First-principles data

compound & space group & case & method & remark & surface energy [J/m²] \\
\hline
monoclinic CaKAsTe₃ & P2₁/c & (111)-oriented surface & r2SCAN+rVV10 & - & 0.31 \\
tetragonal CdAg₂GeSe₄ & I4̄ & (001)-oriented surface & r2SCAN+rVV10 & may be polar & 0.59 \\
trigonal ZrHf₅Sr₂₄O₃₆ & P3̄ & (112̄0)-oriented surface & r2SCAN meta-GGA & - & 0.86 \\
monoclinic ordered ZnSnAs₁.₅P₀.₅ & C2 & (401̄)-oriented surface & r2SCAN meta-GGA & - & 0.80 \\
YFeB2 & Pnma & (101) surface & r2SCAN meta-GGA & - & 1.62 \\
rhombohedral Mg₇Sr₂ & R3̄m & (112̄3)-oriented surface & r2SCAN meta-GGA & - & 0.72 \\
tetragonal Ru₂ZrY & P4/mmm & (112)-oriented surface & r2SCAN meta-GGA & - & 2.07 \\
D019 SnNi₃ & - & (112̄0)-oriented surface, spin-unpolarized & DFT (PBEsol) & - & 1.87 \\